{"formula": "Ag3SbCl2F6", "sg": "No. 12", "xc": "r²SCAN", "calculated Eg^dir [eV]": 1.90, "calculated band-gap energy (incl. SOC) [eV]": 1.86}
{"formula": "P4N4Br8", "sg": "No. 86", "xc": "r²SCAN+rVV10", "calculated Eg^dir [eV]": 3.52}
{"formula": "Mn2GeS4", "sg": "Pnma", "xc": "HSE", "calculated Eg^dir [eV]": 2.20}
{"formula": "CuBaO2Br", "sg": "No. 63", "xc": "HSE", "calculated Eg^dir [eV]": 2.86, "calculated band-gap energy (incl. SOC) [eV]": 2.64}
{"formula": "YbCO3", "sg": "No. 59", "xc": "r²SCAN", "calculated Eg^dir [eV]": 1.00, "calculated band-gap energy (incl. SOC) [eV]": 0.57}
{"formula": "CuMgGdAs2", "sg": "No. 156", "xc": "HSE", "calculated Eg^dir [eV]": 0.98}
{"formula": "Ba4B8TeO19", "sg": "No. 9", "xc": "HSE", "calculated Eg^dir [eV]": 5.72, "calculated band-gap energy (incl. SOC) [eV]": 5.65, "calculated lowest direct energy gap with spin–orbit effects [eV]": 5.73}
{"formula": "SbSe2", "sg": "No. 12", "xc": "HSE", "calculated Eg^dir [eV]": 1.30, "calculated band-gap energy (incl. SOC) [eV]": 1.14, "calculated lowest direct energy gap with spin–orbit effects [eV]": 1.19}
{"formula": "Bi2HoK3Se6", "sg": "No. 12", "xc": "HSE", "remark": "4f levels left out", "calculated Eg^dir [eV]": 2.55}
{"formula": "NaIn(AsO4)F", "sg": "C2/c", "xc": "HSE", "calculated Eg^dir [eV]": 4.73, "calculated band-gap energy (incl. SOC) [eV]": 4.70}
{"formula": "RbK2UBr6", "sg": "R3", "xc": "HSE", "calculated Eg^dir [eV]": 3.11}
{"formula": "ULiRbSe3", "sg": "No. 11", "xc": "HSE", "calculated Eg^dir [eV]": 2.32}
{"formula": "PuK3O4", "sg": "No. 65", "xc": "HSE", "calculated Eg^dir [eV]": 3.15}
{"formula": "AuYO3", "sg": "No. 57", "xc": "HSE", "calculated Eg^dir [eV]": 3.77, "calculated band-gap energy (incl. SOC) [eV]": 3.74, "calculated lowest direct energy gap with spin–orbit effects [eV]": 3.74}
{"formula": "C4H20I8N2O4Sb2", "sg": "No. 14", "xc": "HSE", "calculated Eg^dir [eV]": 2.62, "calculated band-gap energy (incl. SOC) [eV]": 2.28, "calculated lowest direct energy gap with spin–orbit effects [eV]": 2.28}
{"formula": "Rb2In2As2O", "sg": "C2/m", "xc": "HSE", "calculated Eg^dir [eV]": 1.60, "calculated band-gap energy (incl. SOC) [eV]": 1.51}
{"formula": "Li3CoCO7P", "sg": "No. 11", "xc": "HSE", "calculated Eg^dir [eV]": 4.90}
{"formula": "UScKSe5", "sg": "No. 63", "xc": "r²SCAN+rVV10", "calculated Eg^dir [eV]": 0.74, "calculated band-gap energy (incl. SOC) [eV]": 0.45}
{"formula": "KYb(BH4)4", "sg": "C2/c", "xc": "HSE", "calculated Eg^dir [eV]": 4.36}
{"formula": "Cu3Ca2O5", "sg": "No. 71", "xc": "HSE", "calculated Eg^dir [eV]": 3.06}
{"formula": "ZnSnTeO6", "sg": "P321", "xc": "HSE", "calculated Eg^dir [eV]": 3.42, "calculated band-gap energy (incl. SOC) [eV]": 3.42, "calculated lowest direct energy gap with spin–orbit effects [eV]": 3.42}
{"formula": "Ti4Fe6O15", "sg": "No. 2", "xc": "HSE", "calculated Eg^dir [eV]": 1.34}
{"formula": "HgTlKSe2", "sg": "No. 49", "xc": "HSE", "calculated Eg^dir [eV]": 2.23, "calculated band-gap energy (incl. SOC) [eV]": 2.07, "calculated lowest direct energy gap with spin–orbit effects [eV]": 2.10}
{"formula": "barium hafnium sulfide", "sg": "No. 12", "xc": "r²SCAN+rVV10", "calculated Eg^dir [eV]": 0.65, "calculated band-gap energy (incl. SOC) [eV]": 0.59}